First-principles data

chalcopyrite zinc silicon phosphide (space group I-42d)
functional: HSE06
ε_inf: 8.87
optical index n: 2.98
birefringence Δn: 0.013
electronic zero-frequency reflectivity R(0): 0.247
αel: 13.1 Å³ per formula unit
lab value: electronic permittivity 9.68 (along c, 300 K, infrared reflectivity), refractive index 3.31 (at 600 nm, in the basal plane, 300 K), size of the birefringence 0.007 (at 2066 nm, 300 K)

Ba2 O6 Pd1 Zr1 (space group Fm-3m)
functional: r2SCAN
ε_inf: 6.43
lattice contribution to the static dielectric constant: 17.7
optical index n: 2.54
birefringence Δn: 0.000
electronic zero-frequency reflectivity R(0): 0.189
αel: 21.1 Å³ per formula unit